First-principles data

[r2SCAN+rVV10 shifted to the HSE06 gap] rhombohedral bismuth indium telluride (Bi3InTe6) (R3m, #160): refractive index n (λ → ∞) = 4.80, ion-clamped dielectric constant = 23.1, RI at 589 nm = 5.57, Δn (long-wavelength limit) = 0.050, birefringence at 589 nm = 0.640, lowest photon energy with direct absorption coefficient α_dir ≥ 1 μm⁻¹ = 1.16 eV
[r2SCAN] Ti6NiS2 (P-62m): magnitude of the S quadrupole coupling constant = 2.26 MHz, maximum sulfur nuclear quadrupole resonance (NQR) frequency = 1.13 MHz